Computed values

[binary-encounter-Bethe (BEB) theory on Hartree-Fock orbitals with an ωB97M-V threshold] gaseous ZnEt2(NH3), name: amminediethylzinc (remark: not checked against measurements): 10 eV total electron ionisation (EI) cross-section = 0.462 Å², 12 eV total electron ionisation (EI) cross-section = 1.13 Å², 15 eV total electron ionisation (EI) cross-section = 2.80 Å², 20 eV total electron ionisation (EI) cross-section = 6.50 Å², 30 eV total electron ionisation (EI) cross-section = 12.0 Å², 50 eV total electron ionisation (EI) cross-section = 16.6 Å²
[ωB97M-V//ωB97X-D3(BJ)] gas-phase dissociative ionization e⁻ + HfMe4 → HfMe3 + CH3⁺ + 2 e⁻ (remark: not checked against measurements): 0 K thermochemical threshold energy = 13.32 eV
[ωB97M-V//r2SCAN+rVV10] AlMe3 adsorbed on bare β-Si3N4(0001), adsorbed without dissociation, 0.67/nm² (remark: not checked against measurements; the surface is metastable, as it has a lower form; at best metastable, as a reacted form is lower in r2SCAN+rVV10): adsorption energy relative to ½ Al2Me6 = -2.37 eV
[DD-PBE0 on HSE06 geometries] diamond cubic Si (Fd-3m), Zn on Si's site next to interstitial F, charge 0, spin 1/2, about Cs symmetry, nucleus: Si with 1 Zn at 2.32 Å and 3 Si at 2.32 to 2.35 Å, 4.12 Å from the atom with the most spin, mean of 2 alike (remark: the isotropic part lacks core polarization): isotropic HFCC of ²⁹Si = -8.38 MHz, ²⁹Si anisotropic hyperfine parameter b (with A∥ = a + 2b) = -5.85 MHz
[harmonic transition-state theory on rev-vdW-DF2] CCCHCHCCO* → CCHCHCC* + CO* on Mo(111) (remark: this method missed its lab check on barriers; the saddle has no imaginary mode on a rigid slab): lg(k_fwd/s⁻¹) at 200 °C = 5.8, lg(k_fwd/s⁻¹) at 300 °C = 7.2, lg(k_fwd/s⁻¹) at 400 °C = 8.1
[r2SCAN on HSE06 geometries] monoclinic HfO2 (P21/c), Mg on Hf's site next to a vacancy of O, charge +1, spin 1/2, on the O site with 3 Hf at a mean 2.08 Å, about C1 symmetry, nucleus: Hf with 7 O at 2.04 to 2.26 Å, 4.62 Å from the atom with the most spin (remark: this charge is never the stable one; the isotropic part lacks core polarization): A_iso(¹⁷⁷Hf) = 3.03 MHz, ¹⁷⁷Hf anisotropic hyperfine parameter b (A∥ = a + 2b) = 1.11 MHz
[r2SCAN+rVV10 on r2SCAN geometries] interstitial Mo in amorphous SiOCN containing 11% H, charge q = +1, EF − E_VBM = Eg/2, mean of the per-cell minimum-energy sites (remark: not checked against measurements; the glass is a bond-switching model): dissolution energy relative to bulk Mo = 3.85 eV, solution energy (atomic Mo reference) = -2.14 eV
[PBE0-D3(BJ)/SMD//B3LYP-D4] the aqueous reaction H2O2 + H8Si4 (SMILES [SiH2]1[SiH2][SiH2][SiH2]1) → H2O + H8OSi4 (SMILES O1[SiH2][SiH2][SiH2][SiH2]1), undissociated molecules at 1 mol/L in pure water, no explicit solvent (remark: checked against only a few measurements): Gibbs free energy of reaction at 25 °C = -493.6 kJ/mol
[HSE06 ΔSCF on r2SCAN+rVV10 geometries] (101)-oriented α-cristobalite SiO2 with a single-silanol surface concentration of 4.9 × 10¹⁴ cm⁻², C atom (bonded to 3 H and Al) of intact adsorbed AlMeCl2, coverage 0.61 × 10¹⁴ cm⁻² (remark: its lab check passed, but had no case like this): C 1s XPS peak position on a binding-energy scale zeroed at the adsorbate-free surface's vacuum level and calibrated with one measured line = 289.05 eV
[r²SCAN] underdense amorphous InGaZnO4 of density 5.53 g/cm³, Zn atom (bonded to 4 O; 2.81 Å from the defect) at interstitial H (charge -1; as a hydroxyl; nearest metals Zn at 2.5 Å, Ga at 2.6 Å, In at 2.7 Å, Zn at 2.8 Å and Ga at 3.0 Å) (remark: such values missed their lab check; a learned potential made the glass; the structure isn't a minimum in HSE06; metals trap two of the electrons, and in HSE06 such forms are almost never as stable as charge +1; includes a lasting rearrangement of the glass): zinc-67 quadrupolar coupling C_Q = 26.8 MHz, EFG asymmetry parameter η = 0.38
[r2SCAN+rVV10] clean (0001) surface of ruthenium, reaction Ru(dmpd)2 → C14H21Ru* + H* (by C-H scission; Ru(dmpd)2 = bis(2,4-dimethylpentadienyl)ruthenium) at a full inhibitor layer of acetic acid (bound by AcOH → C2H3O2* + ½ H2; 7.6 per nm²), less one molecule per cell,, 1.57 nm² supercell: TS bond length of the reacting C–H pair = 1.82 Å, TS bond length of the reacting H–Ru pair = 1.90 Å, TS bond length of the reacting C–Ru pair = 3.18 Å
[HSE06 on r2SCAN geometries] amorphous In-Ga-Zn oxide (In:Ga:Zn = 4:2:3), Zn atom (bonded to 4 O; 3.55 Å from the defect) at interstitial H (charge -1; as H on metal; nearest metals In at 1.9 Å, Ga at 2.0 Å, Ga at 2.1 Å, Ga at 2.8 Å and Zn at 3.4 Å) (remark: such values missed their lab check; a learned potential made the glass; usually not the lowest form at this charge): zinc-67 quadrupolar coupling C_Q = -26.2 MHz